First-principles data

Ga on As's site near the interface of Al2O3 on cation-terminated In0.5Ga0.5As(001), 4.7 Å into the In0.5Ga0.5As from interface 2, the lower cation-terminated (001) face of In0.5Ga0.5As against Al2O3, at a site bonded to 2 Ga + 2 In; TASK (remark: one site in one model; not converged with the cell's size; the same calculation in HSE06 missed its lab check); transition level above valence band of In0.5Ga0.5As (0/-1) 0.22 eV